DFT results

Within r²SCAN, orthorhombic Nb1 Si1 (Cmmm, #65) is found to have a formation enthalpy of -0.3 eV/atom.

trigonal Ge2 Pb3 Si1 (P3m1, #156) was studied in MS2 (remark: doubtful: it includes the strain energy of another functional's geometry), where its formation enthalpy equals 0.4 eV/atom.

monoclinic H2 In1 K1 S2 (Pm, #6) was studied in GGA-PBEsol, where its formation enthalpy equals -0.5 eV/atom.

Within PBE+U, NiZnSiO4 (Pnma) is found to have a formation enthalpy of -2.2 eV/atom.

tetragonal In1 O4 P1 (I41/amd, #141) was studied in GGA-PBEsol, where its formation enthalpy equals -2.1 eV/atom.

Within PBE+D3(BJ), orthorhombic Au1 Cl1 In1 P1 (Pmn21, #31) is found to have a formation enthalpy of -0.2 eV/atom.

rhombohedral ordered AlIn0.5Ga0.5S3 (R3, #146) was studied in GGA-PBE, where its formation enthalpy equals -0.7 eV/atom.

monoclinic Ni3 Pd1 Si4 (Pm, #6) was studied in DFT-LDA (remark: doubtful: it includes the strain energy of another functional's geometry), where its formation enthalpy equals -0.6 eV/atom.

Within GGA-PBE, TaNb3O8 (Pmmm) is found to have a formation enthalpy of -2.6 eV/atom.

Within MACE-MPA-0 (machine-learned potential), rhombohedral Al4 C5 Hf1 Ta1 (R3m, #160) is found to have a formation enthalpy of -0.4 eV/atom.

orthorhombic Co1 Lu2 Sn4 (Cmcm, #63) was studied in GGA-PBE, where its formation enthalpy equals -0.4 eV/atom.

Within GGA-PBEsol, tetragonal Al2 Ga1 P3 (I-4m2, #119) is found to have a formation enthalpy of -0.5 eV/atom.

Within GGA-PBE, VMnN (I-4m2) (remark: doubtful) is found to have a formation enthalpy of -0.6 eV/atom.

Within PET-OMat-S (machine-learned potential), BaSrZr2S6 (P-6m2) is found to have a formation enthalpy of -1.7 eV/atom.

Within DFT-LDA, hexagonal Cd1 Ga2 O6 Sn1 (P-6m2, #187) is found to have a formation enthalpy of -1.4 eV/atom.

orthorhombic Al3 As1 P2 (C222, #21) was studied in GGA-PBEsol, where its formation enthalpy equals -0.5 eV/atom.